Simulation summary

According to r2SCAN+rVV10, HgCd₄ZnTe₂Se₄ (C2) has a heat of formation of -0.59 eV per atom. According to r2SCAN+rVV10, Cs₂TcO₃F₃ (P6₃mc) has a net spin moment of 0.00 Bohr magnetons per atom. According to DFT-r2SCAN, Ti2Ir2Au2Al (Amm2) has a ρ of 13.80 g cm⁻³, a formation energy ΔEcp relative to the most competing phases of 63 meV/atom, a cohesion energy of 5.63 eV per atom and a DOS(EF) of 0.41 per eV per atom. At the r2SCAN+U level, double perovskite Sr₂NiIrO₆ (P2₁/c) shows a heat of formation of -2.01 eV per atom. According to r2SCAN with spin-orbit coupling, ΔSCF scaled to measurement, Sc2Ge2O7 (Fd-3m) has a position of the A absorption band of Bi³⁺ of 4.66 eV. According to DFT-r2SCAN, LiMgCdGaO₄ (Pc) has a cell volume per atom of 12.4 Å³/atom. At the r2SCAN+rVV10 level, TiSi9C10 (P-4m2) shows a cell volume per atom of 10.6 Å³/atom. According to r2SCAN+U, Ba₂Sr₂Ni₈CrV₇O₃₂ (P1) has a heat of formation of -2.25 eV per atom. At the DFT-r2SCAN level, dimanganese antimonide (Mn₂Sb) (Cmcm) shows a maximum local magnetic moment of 4.02 Bohr magnetons, a magnetization of 0.01 T, a Fermi-level spin polarization magnitude of 3 % and a lowest energy among non-FM spin configurations, referenced to FM of -76 meV per magnetic atom. When Mn2Sb (Cu2Sb type, P4/nmm) is measured, the ordered moment is 3.87 μB (for Mn, M(II) site). When Mn2Sb (P4/nmm) is measured, the saturation magnetisation is 0.29 T (293 K). According to r2SCAN with independent particles and HSE06's gap, LiBaAl₃N₄ (P4₂/m) (gap: HSE06, wavelength: 589, thickness: 500) has a spread in the absorption edge across light polarizations of 0.40 eV, an α(589 nm) of 0.00 per μm, a theoretical maximum solar cell efficiency for a film 500 nm thick of 0.6 %, a high-frequency dielectric constant ε∞ in the independent-particle approximation of 4.66 and a V-number of 26.6. At the the study of a defect (r2SCAN, along one configuration coordinate) level, Mn on Fe's site in FeSi7H6 (P-43m) shows a width of the acceptor-related luminescence band at room temperature of 0.42 eV and a defect Huang-Rhys factor S of 5.8. According to r2SCAN+rVV10, Nb₁₆Sn₅C₁₂ (P6₃/mmc) has a net spin moment of 0.00 Bohr magnetons per atom. At the DFT-HSE06 level, KBaZrNbO₆ (F-43m) shows a theoretical Eg (direct) of 3.72 eV. According to r2SCAN+rVV10, Ba₂NbSi₂ (Ibam) has an average energy of a set of vacancies of 2.32 eV. According to DFT-r2SCAN, In₇GaAl₈As₁₆ (P-4) has a ρ of 4.73 g cm⁻³. At the DFT-r2SCAN level, Sc₃V₂C₄ (R-3m) shows a ρ of 4.31 g cm⁻³, a formation energy ΔEcp relative to the most competing phases of 88 meV/atom, a cohesion energy of 6.33 eV per atom and a DOS(EF) of 0.57 per eV per atom. At the r2SCAN+rVV10 level, RbCa2Cl5 (C2/m) shows a ρ of 2.04 g cm⁻³, a formation energy ΔEcp relative to the most competing phases of 79 meV/atom and a cohesion energy of 4.11 eV per atom. At the DFT-r2SCAN level, ScMn2Fe4Sn6 (Cmmm) shows a modulus of rigidity of 64 GPa and a Young's modulus (Y) of 158 GPa. According to DFT-r2SCAN, IrCu (P-3m1) has a heat of formation of 0.04 eV per atom. At the r2SCAN, for its lowest face level, YZr₅N₈ (I-4) shows an E_surf of 1.41 J/m^2. At the DFT-r2SCAN level, (NH₄)₃CuAl₄(NH₃)F₁₆ (P1) shows a net spin moment of 0.00 Bohr magnetons per atom. At the DFT-r2SCAN level, the (310) face of CoFe₅N₆ (C2) shows a surface energy per unit area of 1.43 J/m^2. According to DFT-r2SCAN, Ta4Nb4NiBeSi2 (P4/nbm) has an average energy of a set of vacancies of 3.43 eV. According to r2SCAN+rVV10, the neutral Y vacancy in Y₂MgTe₄ (Pnma) has a change in net spin moment caused by a single vacancy of 1.71 Bohr magnetons.